First-principles data

| Crystal | Space group | Functional | Enthalpy of formation [eV atom⁻¹] | experimental value |
|---|---|---|---|---|
| Tm2CdS4 | Fd-3m | r2SCAN+D4 | -2.0 | - |
| double perovskite Sr2MnMoO6 | P21/c | r2SCAN+U | -2.7 | - |
| Ta2Re | I4/mmm | r2SCAN meta-GGA | -0.4 | - |
| Ca4SmO(BO3)3 | Cm | r2SCAN meta-GGA | -3.2 | - |
| anti-CdI2-type Ag2F | - | r2SCAN+D4 | -0.9 | formation enthalpy -212 kJ/mol |
| Ca2SnIrO6 | P21/c | r2SCAN meta-GGA | -2.1 | - |
| kesterite Cu2ZnGeS4 | I-4 | r2SCANh | -0.6 | - |
| CoInF6 | R-3 | r2SCAN meta-GGA | -2.5 | - |
| LiRuO2 | C2/m | r2SCAN meta-GGA | -1.4 | - |
| SrPd2Sb2 | P4/nmm | r2SCAN meta-GGA | -0.8 | - |
| Ba2UO5 | C2/c | HSE06 hybrid DFT | -3.3 | - |
| CaCuInTe3 | Cm | r2SCAN+rVV10 | -0.7 | - |